[GW (G0W0 from PBEsol)] lead magnesium sulfide PbMgS2 in P3m1, trigonal: theoretical smallest valence-to-conduction band gap at the same k-point = 2.401 eV
[r2SCAN] LaGaH4F2 in I4/mmm, tetragonal: volume per atom = 17.2 Å^3/atom
[MACE-MPA-0 (machine-learned potential)] Sr2MgAl3 in Cm: Hill-averaged shear modulus GH = 22.19 GPa, E_Hill = 55.74 GPa, Voigt-Reuss-Hill Poisson ratio ν_VRH = 0.256, polycrystalline longitudinal sound velocity = 4.816 km/s, transverse elastic wave velocity in the polycrystal = 2.759 km/s, Debye temperature (elastic) = 305.6 K
[PBEsol+DMFT] chromium silver selenide CrAg3Se4 in P-43m, cubic: theoretical energy gap = 0.00 eV